Simulation summary

We ran r2SCAN meta-GGA on SnBi2Se2Te2 (Imm2, No. 44) and found that its calculated band gap is 0.00 eV.